| Compound | System | Theory | Remark | Result |
|---|---|---|---|---|
| non-crystalline GeSe₂ | reaction Se-Se + HCl → Se-Cl + H-Se of one molecule with one Se-Se bond, at one 2.35 Å bond picked as typical, with the attacked Se bonded to 1 Se and 1 Ge, and the leaving Se to 1 Se and 1 Ge at an angle of 99° to the bond | PBE0-D3(BJ) on r2SCAN+rVV10 geometries | not checked against measurements; a learned potential made the glass | reactant complex energy with respect to the isolated molecule and the empty glass -0.50 eV |
| a-In–Ga–Zn–O with cation ratio In:Ga:Zn = 3:2:1 | O atom (bonded to 1 In and 3 Zn at 1.95 to 2.25 Å), defect-free, quenched sample 7 | DFT-r2SCAN | such values missed their lab check; a learned potential made the glass; the sign means little, as η is near 1 | ¹⁷O NMR quadrupolar coupling parameter C_Q -2.04 MHz; quadrupolar asymmetry 0.91 |
| bare HfO₂(1̄11) in the monoclinic phase | reaction Si2H6 → SiH3* + SiH3* (dissociative adsorption), 1.31 nm² cell | transition-state theory on r2SCAN+rVV10 | this method missed its lab check on barriers; a barrierless path may exist; a higher saddle may lie on the way | base-10 logarithm of the forward reaction rate (s⁻¹ per vacant site) for the gaseous reactant at 1 Torr and 300 °C 4.4; base-10 logarithm of the forward reaction rate (s⁻¹ per vacant site) for the gaseous reactant at 1 Torr and 400 °C 3.9; log_10 k(100 °C) for barrier crossing by the adsorbed reactant (k in s⁻¹) 5.6; log_10 k(200 °C) for barrier crossing by the adsorbed reactant (k in s⁻¹) 7.3; log_10 k(300 °C) for barrier crossing by the adsorbed reactant (k in s⁻¹) 8.5; log_10 k(400 °C) for barrier crossing by the adsorbed reactant (k in s⁻¹) 9.3 |
| hydroxylated anatase TiO₂ (001) facet with 4.7 singly coordinated OH groups per nm² | C atom (bonded to N and 2 C; C-N 1.35 Å, C-C 1.40 to 1.41 Å) of intact adsorbed benzotriazole, coverage 0.78 per nm² | HSE06 ΔSCF on r2SCAN+rVV10 geometries | not checked against measurements; the real surface's full reconstruction is left out | core-level C 1s binding-energy shift (relative to C bonded to N and 2 C in gaseous benzotriazole, 1.36, 1.39 and 1.41 Å from its heavy neighbours) -0.03 eV |
| R3m phase of InGaZnO₄ with titanium impurities occupying 4% of the indium lattice sites (4.9×10²⁰ per cm³) | crystal with Ga and Zn in separate layers, periodic array of neutral dopants, at the undoped r2SCAN lattice | DFT-r2SCAN | not checked against measurements | average linear lattice expansion if the cell were free to relax -0.027 %; relative c-axis expansion expected on cell optimization 0.072 %; relative linear expansion perpendicular to c expected on cell optimization -0.076 %; linear lattice strain per unit dopant concentration -0.55 Å3; calculated ΔEg from dopant-induced strain only 0.001 eV |
| vacant O site in amorphous In–Ga–Zn oxide (In:Ga:Zn = 2:1:1) | 171-atom sample no. 4 | DD-PBE0 + transition-state theory with r2SCAN prefactors | a learned potential made the glass; not checked against measurements; corrected for the glass's own relaxation | lg(D0 / cm² s⁻¹), charge state +2, Arrhenius fit over 100–400 °C -2.2 |
| an extra Zn atom in amorphous Zn2SiO4 | charge 0, mean over cells' lowest sites | HSE06 on r2SCAN geometries | not checked against measurements; a learned potential made the glass; charge or spin leaves the guest in some cells | solution energy relative to a free Zn atom -0.44 eV |
| initially clean Ru(0001) with 4.0 F atoms added per nm² | recoil ejection of F from the surface, kick along the outward normal to the F atom, which has 3 F-Ru bonds to the surface and lies 0.01 Å below the highest atom, 0.76 nm² cell at 0 K | r2SCAN molecular dynamics | this method missed its lab check on differences between elements' cohesive energies; the fragment may still share charge with the slab where its flight was stopped; from the kinematics of one elastic head-on hit from behind, so not a sputtering threshold | minimum He ion energy needed to transfer the threshold recoil energy 7.31 eV; minimum Ne ion energy needed to transfer the threshold recoil energy 4.21 eV; minimum Ar ion energy needed to transfer the threshold recoil energy 4.81 eV; minimum Kr ion energy needed to transfer the threshold recoil energy 6.97 eV; minimum Xe ion energy needed to transfer the threshold recoil energy 9.51 eV; critical electron-beam energy for recoil ejection 35.2 keV |
| amorphous In-Ga-Zn oxide (In:Ga:Zn = 3:1:1) | Ga atom (bonded to 5 O; 3.40 Å from the defect) at interstitial H (charge +1; as a hydroxyl; nearest metals Zn at 2.2 Å, In at 2.4 Å, In at 2.6 Å, Ga at 2.6 Å and In at 2.9 Å) | LAK on r2SCAN geometries | such values missed their lab check; a learned potential made the glass; the sign means little, as η is near 1 | ⁷¹Ga QCC (C_Q) -9.2 MHz |
| Ti substituting for W at the coincidence interface of tetragonal WSi2(110) with Ti-terminated TiN(111) | one solute atom per 0.71 nm², matched at 4:9 surface cells, rotated by 0.2°, TiN strained by 1.2% and 0.4% | RPBE | not checked against measurements; an idealized interface, with no sites tried inside the TiN | E_seg at the most stable segregation site, relative to a substitutional site in bulk WSi₂ (negative if bound) -0.02 eV |
| near-interface C_O after H addition in a stack of amorphous Al₂O₃ on (001)-oriented bixbyite In₂O₃ | 6.2 Å into the bixbyite In2O3 from interface 1 | DFT-HSE06 | one site in one model | total spin magnetization in charge state +4 1 μB; Hirshfeld spin moment of the C atom carrying the most spin, charge state +4 0.32 μB |
| a-In–Ga–Zn–O with cation ratio In:Ga:Zn = 1:3:2 | O atom (bonded to 1 Ga and 2 Zn; 3.47 Å from the defect) at interstitial H (charge -1; as a hydroxyl; nearest metals Zn at 2.4 Å, Ga at 2.4 Å, In at 2.7 Å, Zn at 2.8 Å and Zn at 2.8 Å) | LAK on r2SCAN geometries | such values missed their lab check; a learned potential made the glass; metals trap two of the electrons, and in HSE06 such forms are almost never as stable as charge +1 | ¹⁷O NMR quadrupolar coupling parameter C_Q -2.72 MHz |